Computed values

Formula & Space group & System & Functional & Remark & Result & experiment \\
\hline
monoclinic Cu8 Fe2 O21 P4 & C2 & - & r2SCAN+U & - & formation energy per atom -1.6 eV per atom & - \\
monoclinic Ni1 O4 Te1 & P2₁/c & temperature: 300, mass of: Te, mass: 51.0 & Boltzmann equation in r2SCAN, with Te's mass set to 51 & without scattering by spins & κl,avg (300 K, BTE, r2SCAN, mass of one element modified) 18.70 W/m-K; largest principal value of the r2SCAN BTE lattice thermal conductivity tensor at 300 K with the mass of one element artificially altered 24.76 W/m-K; lowest directional κL at 300 K (r2SCAN, phonon BTE, mass of one element altered) 15.51 W/m-K; ratio of κph along the most conductive direction to that along the least conductive at 300 K with one element assigned a different mass (Boltzmann transport, r²SCAN meta-GGA) 1.60; r2SCAN BTE isotope-pure κph at T = 300 K, averaged over directions, with one element assigned a different mass 19.08 W/m-K; κL along a at 300 K (BTE, r2SCAN, one element's mass modified) 16.42 W/m-K & - \\
orthorhombic Ag1 Sn4 & Ccce & - & r²SCAN & - & shear modulus G 8 GPa; E 24 GPa & - \\
monoclinic S7 Sc5(001) & C2/m & - & r²SCAN & - & surface formation energy 0.5 J/m^2 & - \\
zinc blende gallium phosphide & F4̄3m & - & r²SCAN & - & ρ 4.12 g/cm³; decomposition energy ΔEd (compound minus competing phases) -455 meV per atom; cohesive energy Ec 3.64 eV per atom & density = 4138 kg/m³, or 4.138 g/cm³ (zincblende, 298 K), cohesive energy = 3.7 eV per atom \\
dolomite-type MgSn(BO₃)₂ & - & - & HSE06 & - & theoretical lowest direct bandgap 5.93 eV; theoretical band gap in the presence of spin-orbit coupling 5.84 eV & - \\
monoclinic ordered SnTe₀.₂₅S₀.₇₅ & Pm & temperature: 600, bands: hse06, carriers: electrons, doping: 19 & strained cells' levels (r2SCAN, without spin-orbit coupling) & - & CBM deformation potential E_def 1.8 eV & - \\
orthorhombic As1 Li1 Sr1(210) & Pnma & - & r2SCAN+rVV10 & - & valence band maximum below the vacuum level 3.9 eV & - \\
monoclinic N3 Sr1 W1(100) & P2₁/c & - & r2SCAN+rVV10 & - & surface formation energy 0.7 J/m^2 & - \\
BiNi2InO6 & R3 & - & r²SCAN & - & site magnetic moment (max.) 1.59 μ_B; saturation magnetic polarisation Js 0.00 T; Fermi-level spin polarization magnitude 17 %; magnetic energy difference ΔE = E_other − EFM (lowest-energy other order) -69 meV per magnetic atom & - \\
CuMnO2 & C2/m & - & Boltzmann equation in r2SCAN+U & - & relative contribution of phonon coherences to the lattice thermal conductivity at 300 K (BTE, r2SCAN+U) 0.56 %; r2SCAN+U average phonon linewidth-to-frequency ratio at 300 K 1.9 % & - \\
orthorhombic Co1 Cu1 N2 Sr2 & Pmmm & temperature: 300 & HSE06 & - & proportion of heat-carrying phonon scattering due to 4-phonon interactions at 300 K (Peierls-Boltzmann equation, HSE06 hybrid functional) 9.6 %; MFP below which phonons contribute 50% of κ_lat at 300 K (HSE06, BTE) 38.3 nm & - \\